crystal & space group & theory & result \\
\hline
NiPt₂ & Pnma, orthorhombic & DFT (r2SCAN) & μ_0M_s 0.46 T; spin polarization of the density of states at the Fermi level -29 % \\
Fe₅Co₃ & Immm, orthorhombic & DFT (r2SCAN) & μ_0M_s 2.49 T; spin polarization of the density of states at the Fermi level -19 % \\
Cr₃MnAs₄ & P2/m, monoclinic & DFT (r2SCAN) & μ_0M_s 1.10 T; spin polarization of the density of states at the Fermi level 70 % \\
Y₅Rh₂Pd & I4/mcm, tetragonal & DFT (r2SCAN) & μ_0M_s 0.036 T; spin polarization of the density of states at the Fermi level -11 % \\
Mn₃Pd₂Au₆ & C2/m, monoclinic & DFT (r2SCAN) & μ_0M_s 0.82 T; spin polarization of the density of states at the Fermi level 2 % \\
LiNp₂I₈ & P-1, triclinic & r2SCAN+rVV10 & μ_0M_s 0.17 T \\
Ni₅GaSi & P4/mmm, tetragonal & DFT (r2SCAN) & μ_0M_s 0.040 T; spin polarization of the density of states at the Fermi level -48 % \\
Rb3LiPa3S8 & R-3m & r2SCAN+rVV10 & μ_0M_s 0.080 T \\
EuTiO3Br & C2/m & DFT (r2SCAN) & μ_0M_s 0.72 T \\
Y₂V₄Ga₃C₃ & C2/c, monoclinic & DFT (r2SCAN) & μ_0M_s 0.044 T; spin polarization of the density of states at the Fermi level 11 % \\
Pb₂ZnNpS₅ & Cmc2₁, orthorhombic & DFT (r2SCAN) & μ_0M_s 0.16 T \\
SrEu₂V₂O₈ & R-3m, rhombohedral & DFT (r2SCAN) & μ_0M_s 0.91 T \\